HSE06 ΔSCF on r2SCAN+rVV10 geometries gives a C atom (in C6H18N3Sn; bonded to 3 H and N; one of 6 alike) of the adsorbed product of the step O-H* + Sn(NMe2)4 → O-Sn(NMe2)3* + HNMe2 on hydroxylated (1̄11) facet of m-HfO₂ bearing 2.3 terminal and 2.3 bridging OH groups plus 2.3 adsorbed H₂O per nm² (surface concentration Γ = 0.76 nm⁻²) (remark: its lab check passed, but had no case like this; the product may have lower forms) a core-level C 1s binding energy (from the vacuum level of the adsorbate-free surface, calibrated to one measured line) of 289.88 eV.
r2SCAN + one-dimensional multiphonon theory with HSE06 coupling predicts that an As–N defect pair (As_N–Nᵢ) in wurtzite GaN in P6₃mc, no. 186 (M_tot = 1 μ_B at q = +2, M_tot = 0 μ_B at q = +1) (remark: it has rearranged away from the named sites; one charge is never the lowest (negative U); the pair isn't bound at some charges; such values missed their lab check badly, and real capture can be far faster) has a direct multiphonon capture cross-section at 300 K (hole capture at charge +1) of 3.9e-18 cm².
rev-vdW-DF2 predicts that the band of the rock of CH3 bonded to Al (the 2nd highest in wavenumber of 4 such; one mode per cell) at the reacting site before the step AlMe2* → AlMe* + Me* (earlier: AlMe3 monomer dissociates at its bond to Me) on bare a-InGaZnO₄ (amorphous InGaZnO₄) surface (supercell cross-section 1.2 nm²) (remark: such values missed their lab check in r2SCAN+rVV10; one small patch, and a learned potential made the glass) has a harmonic wavenumber of 665 cm-1.
LAK on r2SCAN geometries gives an O atom (bonded to 4 Zn; 3.93 Å from the defect) at an O vacancy holding one H (charge +1; as H on metal; the missing O was bonded to 1 In and 2 Zn; nearest metals Zn at 1.7 Å, Zn at 1.7 Å, Zn at 2.8 Å, In at 3.0 Å and In at 3.3 Å) in In-Ga-Zn oxide (amorphous, 1:1:4 metal atomic ratio) (remark: such values missed their lab check; a learned potential made the glass; includes a lasting rearrangement of the glass; the sign means little, as η is near 1) a quadrupole coupling C_Q of ¹⁷O of -2.59 MHz.
rev-vdW-DF2 gives the sublimation Ga2(C3H7S)6(s) → Ga2(C3H7S)6(g) (C3H7S has SMILES CC(C)[S-]) (molecular crystal, space group P-1, 1 formula unit per primitive cell, hypothetical packing copied from the Al analogue, an ordered model of a disordered crystal) (remark: this method missed its lab check on differences between like compounds) a change in zero-point energy on sublimation of -3.6 kJ/mol.
HSE06+D3(BJ) gives an S vacancy near the interface of amorphous SiO₂ on single-layer MoS₂ (in monolayer MoS₂, 1.5 Å from interface 2, coordinated by 3 Mo) (remark: one site in one model; the defect moves or rebonds away from this site; includes a wider rearrangement of the stack; not converged with the cell's size; this method missed its lab check) a mass-weighted displacement ΔQ between the charge states (+1/0) of 2.5 amu^½ Å.
LC-ωPBE-D3(BJ)/SMD//B3LYP-D4 with no outer waters gives the aqueous conversion of [Ga(C7H6N2)(OH)(H2O)4]²⁺ (octahedral, singlet, ligand bound by 1 ring N, protonated at ring N) to [Ga(C7H6N2)(OH)(H2O)3]²⁺ (trigonal bipyramidal, singlet, ligand bound by 1 ring N, protonated at ring N) (balanced by liquid water; ligand, in any protonation state: benzimidazole) (remark: not checked against measurements) a standard Gibbs energy change at 25 °C of 2.7 kJ/mol.
HISS gives a Fe–H defect pair (Fe_Ga–Hᵢ) in monoclinic Ga₂O₃ (Ga site type: 6 × O at mean 2.00 Å, spin polarization 4 μB at q = +2 and 5 μB at q = +1) (remark: the pair isn't bound at some charges; such values missed their lab check) an emission width at 0 K (electron capture at charge +2) of 0.67 eV.